InAsO3 (space group R3m), (11-20) facet by r²SCAN -> surface energy per unit area 0.89 J m⁻²
BiBa4AsO (space group I4mm), (1 0 1) facet by r2SCAN+rVV10 -> surface energy per unit area 0.59 J m⁻²
Cd2Mg2TeSe3 (space group C2), (3 0 -1) facet by r2SCAN+rVV10 -> surface energy per unit area 0.52 J m⁻²
GaInO2 (space group R-3m), (0001) facet by r²SCAN -> surface energy per unit area 0.53 J m⁻²
HfMg6S8 (space group Fm-3m), (2 1 0) facet by r²SCAN -> surface energy per unit area 0.79 J m⁻²
cesium tetraperoxotantalate (Cs3Ta(O2)4) (space group I-42m), (3 1 0) facet by r²SCAN -> surface energy per unit area 0.32 J m⁻²
melilite-type Be2Y2SiO7, (1 0 0) facet by r²SCAN -> surface energy per unit area 1.43 J m⁻²
Zr2Hf5N2 (space group C2/m), (3 1 -1) facet by GGA-PBEsol -> surface energy per unit area 2.01 J m⁻²
Fe13Mn3 (space group Amm2), (1 3 1) facet by r²SCAN -> surface energy per unit area 2.35 J m⁻²
L12 Ir3Ta (space group Pm-3m), (1 1 0) facet by r²SCAN -> surface energy per unit area 3.43 J m⁻²
Pr2CuGa3 (space group P6/mmm), (0001) surface by r²SCAN -> surface energy per unit area 1.29 J m⁻²
Zn2MgO3 (space group Cmc2_1), (1 0 0) facet by r2SCAN+rVV10 -> surface energy per unit area 1.37 J m⁻²
BeCu2SiSe4 (space group I-42m), (1 0 1) facet by r²SCAN -> surface energy per unit area 0.43 J m⁻²
Ca2AuZn5 (space group Cmcm), (001) surface by r²SCAN -> surface energy per unit area 0.91 J m⁻²
Ti2Ta3Mo4 (space group I4/mmm), (001) surface by r²SCAN -> surface energy per unit area 2.52 J m⁻²
Cu2ZnSnSe4 (space group I-42m), (111) surface by r2SCAN+rVV10 -> surface energy per unit area 0.60 J m⁻²
ScSiTe3 (space group P2_1/m), (0 0 1) facet by r2SCAN+rVV10 -> surface energy per unit area 0.15 J m⁻²
Cu2CaSi (space group P6_3/mmc), (0001) facet by r²SCAN -> surface energy per unit area 1.00 J m⁻²
Ta11HfSi24 (space group C2), (1 1 0) facet by r²SCAN -> surface energy per unit area 2.12 J m⁻²
La2GaN3 (space group C2/c), (100) surface by r²SCAN -> surface energy per unit area 1.22 J m⁻²
BiGaO4 (space group Cmmm), (010) surface by r²SCAN -> surface energy per unit area 0.69 J m⁻²
Al2Mg2Se5 (space group P-3m1), (0001) facet by r2SCAN+rVV10 -> surface energy per unit area 0.12 J m⁻²
Ga31TlO48 (space group P1), (2 1 0) facet by r²SCAN -> surface energy per unit area 1.32 J m⁻²
SrAl4O7 (space group C2/c), (001) surface by r2SCAN+rVV10 -> surface energy per unit area 1.59 J m⁻²
FeMnB (space group Fmmm), (1 1 3) facet by r²SCAN -> surface energy per unit area 2.45 J m⁻²
Ta5Sb4 (space group I4/m), (1 2 0) facet by r²SCAN (remark: perhaps lowered by a distortion) -> surface energy per unit area 0.98 J m⁻²
yttrium metaborate (YB3O6) (space group C2), (1 1 1) facet by r²SCAN -> surface energy per unit area 0.73 J m⁻²
InCo4Ge6 (space group I-42m), (0 0 1) facet, NSP calculation by r²SCAN -> surface energy per unit area 1.02 J m⁻²
Ga2FeHf6 (space group P-62m), (11-21) facet, NSP calculation by GGA-PBEsol -> surface energy per unit area 2.00 J m⁻²
scheelite-type calcium molybdate (space group I4_1/a), (1 0 1) facet by r²SCAN -> surface energy per unit area 0.67 J m⁻²
Nb6OsPd (space group Pm-3), (210) surface by r²SCAN -> surface energy per unit area 2.68 J m⁻²
Pd5Mn (space group P-62m), (10-10) facet by r²SCAN -> surface energy per unit area 1.75 J m⁻²